compound	symmetry	method	result
orthorhombic Pd6FeMg	Cmmm	EAM (force field)	G_Hill 35.70 GPa; Hill Young's modulus E_H 99.67 GPa; maximum zone-centre vibrational frequency of the computational cell 364.4 1/cm; relative energy E_rel (reference: I4mm ordering) 8.421 meV per atom; polycrystalline Poisson's ratio ν (Hill average) 0.396; polycrystalline longitudinal elastic wave velocity v_l 4.575 km s⁻¹
BeAl2SiN4	I-42m	r²SCAN	G_Hill 149.6 GPa; Hill Young's modulus E_H 365.9 GPa; C11 333.5 GPa; C12 155.5 GPa; C13 161.3 GPa